Calculated properties

## Co5Si (P-3m1), (10-10) surface
r2SCAN results
WF: 4.50 eV

## orthorhombic Al3BC(011) (Pnma, no. 62)
r2SCAN results
specific surface energy: 1.67 J/m^2